HSE06 gives As2 Ga7 P3 Sb2 [R3m] a theoretical minimum direct band gap of 0.314 eV and a m$_h$* (harmonic average over directions) of 0.187 m₀.

HSE06 predicts that As4 Ga3 In4 P3 [R3m] has a theoretical minimum direct band gap of 0.688 eV and a m$_h$* (harmonic average over directions) of 0.152 m₀.

rMS-RPBEl gives ordered Sc$_{0.75}$Al$_{0.25}$N [Pm$\bar{3}$m] (under biaxial strain of +3% in the (001) plane) a theoretical minimum direct band gap of 0.663 eV.

HSE06 gives rock-salt GaN [Fm$\bar{3}$m] (under biaxial strain of +4.5% in the (110) plane) a theoretical minimum direct band gap of 2.852 eV, a ΔE vs. the undeformed cell of 63.03 meV/atom and a mean in-plane normal stress in the tension-positive convention of 22.38 GPa. Experimentally, unstrained GaN (wurtzite, P63mc) has a band gap of 3.39 eV (298 K).

LDA predicts that ScIn2GaN4 [P3m1] has a theoretical minimum direct band gap of 0.932 eV.

DD-RSH-CAM predicts that Li7 O6 Ta1 [R3] (under biaxial strain of -1.5% in the (11$\bar{2}$0) plane) has a theoretical minimum direct band gap of 8.329 eV.

HSE06+D3 gives C2 N2 [Pbca] a theoretical minimum direct band gap of 6.263 eV.

HSE06 gives Al4P2AsSb [Pmm2] (at 1 GPa) a theoretical minimum direct band gap of 1.304 eV.

HSE06 predicts that C1 S1 Sc1 Y1 [P$\bar{6}$m2] (remark: doubtful) has a theoretical minimum direct band gap of 1.156 eV.

HSE06 predicts that Zn2SnSiO6 [R3] has a theoretical minimum direct band gap of 4.450 eV.

mBJ predicts that Ba2 Lu2 O5 [P4/mmm] has a theoretical minimum direct band gap of 4.128 eV.

HSE06 predicts that wurtzite BeS [P63mc] (+1.5% biaxial strain in the (11-20) plane, other dimensions held) has a theoretical minimum direct band gap of 6.153 eV.

WC predicts that Rb2SrO2 [P-3m1] has a theoretical minimum direct band gap of 0.292 eV.

DD-RSH-CAM gives S2 Se3 Te1 Zn6 [P1] (uniaxial strain ε = +1.5% along [001]) a theoretical minimum direct band gap of 2.897 eV.

HSE06 predicts that Cd1 S1 Te2 Zn2 [I$\bar{4}$m2] has a theoretical minimum direct band gap of 1.698 eV.

r2SCAN+rVV10 gives ordered CsGeBr$_{0.5}$Cl$_{2.5}$ [Cm] a theoretical minimum direct band gap of 3.061 eV.